First-principles data

r2SCAN run on Y6Zn2Bi in Immm finished: imaginary part of the dielectric constant due to interband transitions at 0.5 eV = 60, imaginary part of the dielectric constant due to interband transitions at 0.75 eV = 51, imaginary part of the dielectric constant due to interband transitions at 1 eV = 35, imaginary part of the dielectric constant due to interband transitions at 1.25 eV = 28, imaginary part of the dielectric constant due to interband transitions at 1.5 eV = 20, imaginary part of the dielectric constant due to interband transitions at 2 eV = 15
r2SCAN run on Ca6In5Bi in Cmmm finished: imaginary part of the dielectric constant due to interband transitions at 0.5 eV = 68, imaginary part of the dielectric constant due to interband transitions at 0.75 eV = 67, imaginary part of the dielectric constant due to interband transitions at 1 eV = 40, imaginary part of the dielectric constant due to interband transitions at 1.25 eV = 26, imaginary part of the dielectric constant due to interband transitions at 1.5 eV = 18, imaginary part of the dielectric constant due to interband transitions at 2 eV = 11